With RS-DDH, we obtain for ZrSn2PtS8 (space group P3m1) a calculated smallest direct gap of 1.909 eV. Calculations on Cu2HgSiSeTe3 (space group Cc) with r²SCAN yield a volume of 27.0 Å³/atom. With RS-DDH, we obtain for Mg4WTe3O16 (space group C2) (-1% biaxial strain in the (001) plane) a calculated smallest direct gap of 5.123 eV. With GGA-PBEsol, we obtain for SnSi2O4 (space group Pmc21) a volume of 11.4 Å³/atom. Calculations on TiMnCo4Pb2 (space group P4/nmm) with SevenNet-0 (machine-learned potential) yield a formation energy of 0.09 eV/atom. Calculations on Pt2Ni3TiAl6 (space group Amm2) (+2.25% axial strain along [100] at fixed cross-section) with r²SCAN (remark: doubtful: the average over energy may be far from the value at the Fermi level itself, and can even change the other way) yield a density of states within about 0.4 eV of the Fermi level of 0.438 states/eV per atom. Calculations on Sc2PAs (space group P63/mmc) with SCAN yield a formation energy of -1.58 eV/atom. Calculations on Pt2NiAgCo8 (space group P2/m) (+2% uniaxial strain along [010]) with HSE yield a magnetic moment of 1.47 μB/atom. With GGA-PBEsol, we obtain for V2Ir5Mn (space group Amm2) a density of states within about 0.2 eV of the Fermi level of 0.621 states/eV per atom, a spin polarisation near the Fermi level of -23.03 % and a largest spin moment on one atom of 1.806 μB. Calculations on WSn2S6 (space group R-3) with MS-B86bl (remark: doubtful: it includes the strain energy of another functional's geometry) yield a formation energy of -0.29 eV/atom. With r²SCAN, we obtain for Ni2Cu4Al (space group R3m) (remark: doubtful) a spin polarisation near the Fermi level of -37.12 %. Calculations on WCr10 (space group C2/m) ((010) biaxial strain, ε = -0.5%) with PET-MAD-S 1.6 (machine-learned potential) yield a volume of 11.9 Å³/atom. Calculations on RhSn2 (space group Cmce) (-2% uniaxial strain along [100]) with HSE12 (remark: doubtful: the average over energy may be far from the value at the Fermi level itself, and can even change the other way) yield a density of states within about 0.4 eV of the Fermi level of 0.272 states/eV per atom. Calculations on In4P3Bi (space group I-42m) with GFN1-xTB (tight binding) yield a shear modulus (Hill average) of 21.05 GPa, a Young's modulus (Hill average) of 56.30 GPa, an elastic constant C11 of 77.08 GPa, an elastic constant C12 of 48.32 GPa, an elastic constant C13 of 47.82 GPa and an elastic constant C33 of 77.44 GPa. Calculations on Sc4TiCd5 (space group P4/mmm) ((110) biaxial strain, ε = +0.5%) with GGA-PBEsol yield a lattice constant a of 3.455 Å, a lattice constant c of 17.31 Å, a density of 6.348 g/cm³, a mean distance to the nearest neighbour of 2.974 Å, a shortest distance from Cd to its first shell of neighbours of 2.893 Å and a longest distance from Cd to its first shell of neighbours of 3.532 Å. With HSE06+D3, we obtain for C4H5N3O2 (space group P1) (at 8 GPa) (remark: doubtful) an electron effective mass of 1.96 m_e.